We ran r2SCAN+SOC on monoclinic W₅Mo₇(1 0 0) [C2/m] (20.0-Å-thick slab) and found that its DOS within ~0.2 eV of E_F is 0.585 states/eV per atom. When a neutral vacant Mg site (Va_Mg) (next to 8 Mg) in tetragonal Mg₅Sc₃ [I4/mmm] (Mg-rich case, periodic cell with 32 atoms) is calculated with r²SCAN, the energy of formation is 1.58 eV. When a Mg atom occupying a Zn lattice site (Mg_Zn) in hexagonal NbIrZn [P-62m] (1 in every 9 substituted) is calculated with r²SCAN, the a is 7.425 Å, the unit-cell edge length c is 2.892 Å, the mean dopant–neighbour distance over the 12 closest atoms is 2.843 Å and the relative change in volume per atom is 0.749 %. We ran r²SCAN on the (100) surface of PbSbO2I [Cmcm] (11.5 Å film) and found that its specific surface energy is 0.42 J/m^2. We ran PBEsol on tetragonal ZrCoCu₂ [I4/mmm] and found that its elastic stiffness c13 is 128.3 GPa, its elastic stiffness c33 is 231.7 GPa, its elastic stiffness c44 is 84.06 GPa, its Poisson's ratio from the Hill-averaged bulk and shear moduli is 0.362, its longitudinal wave velocity of the polycrystalline aggregate is 5.207 km/s and its transverse sound velocity v_t of the polycrystalline aggregate is 2.424 km/s. We ran r2SCAN+SOC on trigonal Ti₂TaB₆ [P-31m] and found that its DOS within ~0.4 eV of E_F is 0.214 states/eV per atom. We ran r²SCAN on tetragonal CePt₂RhB [P4/mmm] (remark: doubtful: it includes the strain energy of another functional's geometry) and found that its ΔE_mix vs. Pm-3m CeRh₃B and Pm-3m CePt₃B is 16.64 meV per atom. When monoclinic BaBiSbO₄ [C2/m] is calculated with MACE-MPA-0+D3(BJ) (machine-learned potential), the volume is 21.0 Å3/atom. We ran r²SCAN on Si substituting for Ge (next to 2 Ge, 5 Hf and 4 Mo) in Hf5Mo5Ge6 [P321] (1 in 12) and found that its a is 7.714 Å, its unit-cell edge length c is 5.288 Å, its mean dopant–neighbour distance over the 11 closest atoms is 2.774 Å and its relative change in volume per atom is -0.319 %. We ran r²SCAN on a Pb atom occupying a Ti lattice site (Pb_Ti) in hexagonal trititanium aluminide [P6₃/mmc] (16.7% Pb doping) and found that its unit-cell edge length c is 4.589 Å, its mean dopant–neighbour distance over the 12 closest atoms is 3.012 Å and its relative change in volume per atom is 5.121 %. When the (11-20) surface of Na5HCl4 [R-3m] (7.8 Å film) is calculated with HSEsol, the calculated bandgap energy is 4.13 eV. When a Cd atom occupying a Zn lattice site (Cd_Zn) in cubic Co₃ZnC [Pm-3m] (25% Cd doping) is calculated with WC, the DOS within ~0.4 eV of E_F is 0.990 states/eV per atom, the spin polarization ratio near the Fermi energy is -26.55 %, the total spin moment m_s of the cell is 4.117 μB and the highest spin magnetic moment among all atomic sites is 0.376 μB. We ran optB88-vdW on a Cl atom occupying a S lattice site (Cl_S) in monoclinic Pb₃SSeTe [C2/m] (1 in every 6 substituted) (remark: doubtful: it includes the strain energy of another functional's geometry) and found that its substitutional energy is -0.42 eV. When trigonal RuRh₄Pt₇ [P-3m1] is calculated with vdW-DF3-opt1 (remark: doubtful: it includes the strain energy of another functional's geometry), the formation energy is 0.01 eV atom⁻¹. We ran PBEsol on an As atom occupying a Cu lattice site (As_Cu) in chalcostibite copper antimony disulfide (1 in every 8 substituted) and found that its substitutional energy is 2.33 eV. When orthorhombic K₂HfH₂F₄ [Amm2] is calculated with rSCAN (remark: doubtful: it includes the strain energy of another functional's geometry), the formation energy is -2.58 eV atom⁻¹. We ran r2SCAN+rVV10 on monoclinic PdF₅ [C2/c] and found that its DOS within ~0.4 eV of E_F is 0.822 states/eV per atom. When a Mn atom occupying a Sc lattice site (Mn_Sc) (14-fold site) in orthorhombic Sc₅Ge₃ [Fmmm] (1 in every 20 substituted) is calculated with PET-OMat-S (machine-learned potential), the substitutional energy is 1.16 eV. When tetragonal MgAgZn₂(1 0 0) [I-4m2] (4.1-Å-thick slab) is calculated with r²SCAN, the mean nearest-neighbor separation is 2.671 Å, the z_max − z_min of the slab's atomic positions is 2.694 Å and the minimum interatomic distance is 2.607 Å. When neutral Si on the Ni site (Si_Ni) (10-fold site) in tetragonal CeNi₉Si₂ [I4₁/amd] (24-atom supercell) is calculated with SCAN+rVV10 (remark: doubtful: the average over energy may be far from the value at the Fermi level itself, and can even change the other way), the DOS within ~0.4 eV of E_F is 1.011 states/eV per atom. When tetragonal MnCo₃Al₄(1 1 0) [P4/mmm] (4.0-Å-thick slab) is calculated with HSEsol (remark: doubtful), the WF is 4.47 eV. We ran vdW-DF on MgRh2Ni [I-4m2] and found that its DOS within ~0.2 eV of E_F is 1.133 states/eV per atom and its average band velocity magnitude at E_F is 1.972 10⁵ m/s. When a Pd atom occupying a Pt lattice site (Pd_Pt) (site 1 of 2) in cubic Ti₆Pt₇Al₁₆ [Fm-3m] (1 in every 7 substituted) is calculated with PBEsol, the DOS within ~0.4 eV of E_F is 0.352 states/eV per atom. We ran optB88-vdW on a Cd atom occupying a Sb lattice site (Cd_Sb) in tetragonal Hf₂Sb [I4/mmm] (1 in every 16 substituted) and found that its DOS within ~0.4 eV of E_F is 0.710 states/eV per atom.